DFT results

RbAuTe (space group Pmma)
functional: r2SCAN+rVV10
net magnetization: 0.00 Bohr magnetons per atom

KNa₂Sb (space group Fm3̄m)
functional: r²SCAN
net magnetization: 0.00 Bohr magnetons per atom

Lu₂TaReN₆ (space group Pc)
functional: r2SCAN+rVV10
net magnetization: 0.00 Bohr magnetons per atom

IBr₂Cl (space group P2₁/m)
functional: rev-vdW-DF2
net magnetization: 0.00 Bohr magnetons per atom